First-principles data

Q: What does PET-OMat-S (machine-learned potential) give for Zr₂IrRh₃ (R3̄m)?
A: The bulk modulus is 206 GPa.

Q: What does DFT-PBEsol give for VMnPd6 (P4/mmm)?
A: The bulk modulus is 201 GPa.